Simulation summary

non-crystalline Y2O3, one N2 molecule, site of lowest insertion energy in one supercell, nearest atom of the unperturbed glass 1.99 Å from its center, tightest contact N–Y 2.56 Å | rev-vdW-DF2 on r2SCAN+rVV10 geometries (remark: not checked against measurements; a learned potential made the glass; bonds of the glass change) | energy of solution from the gas phase (negative if energetically favourable): 0.19 eV
Ru(cyclo[CH2CHCHCHCHCH]) adsorbed on Ru(10-15) precovered with 11.8 O atoms per nm², periodic surface cell of 1.35 square nanometres | rev-vdW-DF2 (remark: this method missed its lab check on clean surfaces; the layer rearranges into a higher form than its reference, and a lower one may exist; the search may have missed a lower arrangement of the layer) | ΔE_f (vs. Ru(s), CH4(g), H2(g)): 5.67 eV
amorphous 2:1:1 indium-gallium-zinc oxide, hydroxyl's O at interstitial H (charge -1; with two electrons trapped on metals) | LAK on r2SCAN geometries (remark: such values missed their lab check; a learned potential made the glass; most sites may ionize in a larger cell; some sites aren't minima in HSE06; most sites include a lasting rearrangement of the glass; most sites are probably less stable than at charge +1) | mean magnitude of the ¹⁷O quadrupolar coupling constant C_Q over 33 sites: 5.58 MHz | 33-site minimum of the magnitude of C_Q = eQV_zz/h for O-17: 2.18 MHz | 33-site maximum of the magnitude of C_Q = eQV_zz/h for O-17: 7.27 MHz | 1σ spread in the magnitude of C_Q(¹⁷O) across 33 sites: 1.05 MHz | mean magnitude of the ¹⁷O quadrupolar coupling constant C_Q over the 6 sites coordinated by 2 In and 1 Zn: 5.86 MHz
(100) surface of molybdenum, initially bare, with 10.1 sulfur atoms added per square nanometer, recoil ejection of Mo from the surface, kick along the outward normal to Mo, 9 Mo-Mo and 4 Mo-S bonds to the surface, 1.56 Å below the highest atom, 0.79 nm² cell at 0 K, one trajectory at 11.1 eV recoil | r2SCAN molecular dynamics | atomic-sphere magnetic moment of the Mo at t = 12.8 fs: 0.00 Bohr magnetons | atomic-sphere magnetic moment of the Mo at t = 23.74 fs: 1.53 Bohr magnetons | atomic-sphere magnetic moment of the Mo at t = 38.67 fs: 2.89 Bohr magnetons | atomic-sphere magnetic moment of the Mo at t = 52.04 fs: 3.39 Bohr magnetons | atomic-sphere magnetic moment of the Mo at t = 69.43 fs: 3.79 Bohr magnetons | atomic-sphere magnetic moment of the Mo at t = 88.99 fs: 4.05 Bohr magnetons
cristobalite-like GeSe2 in I-42d, Sr on Ge's site | DD-RSH-CAM (remark: a charge may not be stable; a further charge may be stable) | maximum stable charge state: 4 e
monoclinic ZrO2(-111) hydroxylated to 4.5 bridged OH groups/nm², N atom (in C3H9NOZr; bonded to 2 C and Zr) of the adsorbed product of the step (O)2Zr(NEtMe)2* + H2O → (O)2Zr(NEtMe)(OH)* + HNEtMe (earlier: Zr(NEtMe)4 binds at O-H and loses NEtMe as HNEtMe, then the grafted group loses NEtMe as HNEtMe to another O-H), coverage 0.75 × 10¹⁴ cm⁻² | r2SCAN ΔSCF on r2SCAN+rVV10 geometries (remark: its lab check passed, but had no case like this; the product may have lower forms) | N 1s core-level binding energy (CLBE, from the surface's pre-adsorption vacuum level, aligned to one measured peak): 402.20 eV
interfacial diffusion of Ta along the Ti-terminated Ir(111)–TiN(111) coincidence boundary, near-coincidence 16:13 cell, rotated through 13.9°, TiN layer under 0.8% and 0.8% in-plane strain | RPBE (remark: the same calculation in r2SCAN missed its lab check; an idealized interface; metastable, as the host can rebuild around the defect) | Ta_Ir–V_Ir pair migration barrier along [-101]: 2.70 eV | Ta_Ir–V_Ir pair migration barrier along [1-21]: 2.70 eV
hydroxylated anatase TiO2(001) surface (4.7 terminal OH/nm²), surface O atom (bonded to 2 Ti, and to Si of the adsorbate; 0.9 Å below the adsorbate-free surface's top heavy atom) beside intact adsorbed SiH2Cl2, coverage 0.78 × 10¹⁴ cm⁻² | HSE06 ΔSCF on r2SCAN+rVV10 geometries (remark: its lab check passed, but had no case like this; the real surface's full reconstruction is left out; partly dissociated, with a bond stretched by over 18%) | O 1s core-level binding energy (CLBE, from the surface's pre-adsorption vacuum level, aligned to one measured peak): 536.93 eV | O 1s binding energy shift relative to the substrate peak: 1.17 eV
HfZrO4 in Pc, Rh on Hf's site, polar orthorhombic phase, Hf and Zr in alternate (001) planes, charge -2, spin 1/2, about C1 symmetry, nucleus: Rh with 5 O at 2.08 to 2.26 Å, part of the defect and with the most spin | DD-PBE0 on HSE06 geometries (remark: transition-metal guests' couplings missed their lab check; the orbital term is left out, and may be large) | Fermi contact hyperfine coupling of ¹⁰³Rh: 4.45 MHz | anisotropic ¹⁰³Rh hyperfine constant b (A∥ = a + 2b): -23.4 MHz
Ti-substituted Hf0.5Zr0.5O2 with the tetragonal P42/nmc structure and an Ti cation fraction of 12.5%, epitaxial constraint: polar phase (111), biaxial strain -2%, orientation of lowest energy for this phase, 1 SQS, Hf14Zr14Ti4O64 | LDA (remark: not checked against measurements; the tetragonal cell is distorted, and is tetragonal only on average) | ε_∞ (mean): 5.55
hafnium diboride in P6/mmm, O at a vacancy trap on the Hf sublattice, nearest neighbors of O: 1 B | r²SCAN | q_Bader(O): -1.39 e | O Bader volume: 10.0 Å3
amorphous HfO2/amorphous SiO2 heterostructure, O atom (bonded to 3 Hf at 1.97 to 2.09 Å; 3.8 Å from the defect's centre; 3.2 Å into the amorphous HfO2 from the other interface) at an O vacancy (charge +1; spin moment 1 μB; 5.5 Å into the amorphous HfO2 from the interface) in a stack | PBEsol ΔSCF on HSE06 geometries (remark: atoms' shifts narrowly missed their lab check; one small model of the interface; the mean of any spin-split line) | O 1s chemical shift relative to the same atom in the absence of the defect: 0.26 eV
amorphous 3:1:2 indium-gallium-zinc oxide, Zn atom (bonded to 5 O; 2.60 Å from the defect) at interstitial H (charge -1; as a hydroxyl; nearest metals In at 2.5 Å, In at 2.6 Å, Zn at 2.6 Å, Zn at 2.7 Å and Zn at 2.7 Å) | HSE06 on r2SCAN geometries (remark: such values missed their lab check; a learned potential made the glass; metals trap two of the electrons, and in HSE06 such forms are almost never as stable as charge +1; includes a lasting rearrangement of the glass) | ⁶⁷Zn NQCC (C_Q): -12.8 MHz
a shorted capacitor of wurtzite Al0.67Sc0.33N (0001) between Ti-ended TiN(111) electrodes, 8 cation planes thick, ordered alloy with zigzag chains of the rarer cation, rock-salt TiN strained to fit the film, abrupt single-domain model, with Nb in place of the metal of the electrode's first plane at its top interface, polarized away from the top interface | LDA on r2SCAN+rVV10 geometries (remark: not checked against measurements; the electrode is strained by up to 5.6%) | out-of-plane electric field in the film (negative when opposite to the polarization): 5.3 MV/cm
amorphous 1:3:6 indium-gallium-zinc oxide, Zn atom (bonded to 4 O; 3.79 Å from the defect) at interstitial H (charge -1; as a hydroxyl; nearest metals Zn at 2.6 Å, Zn at 2.7 Å, Zn at 2.9 Å, Ga at 3.0 Å and In at 3.2 Å) | HSE06 on r2SCAN geometries (remark: such values missed their lab check; a learned potential made the glass; it may ionize in a larger cell; metals trap two of the electrons, and in HSE06 such forms are almost never as stable as charge +1; the sign means little, as η is near 1) | ⁶⁷Zn NQCC (C_Q): -12.1 MHz
C on Si's site near the interface of Al2O3 on 4H-SiC(0001), 1.0 Å into the 4H-SiC from interface 1, the Si face, (0001), of 4H-SiC against Al2O3, at a site bonded to 3 C + 1 O, Fermi level at the VBM of 4H-SiC, against graphite and Si | r²SCAN (remark: one site in one model; includes a wider rearrangement of the stack; not checked against measurements) | formation energy of the defect with charge q = +2: 5.30 eV | formation energy of the defect with charge q = 0: 4.26 eV | formation energy of the defect with charge q = -1: 7.26 eV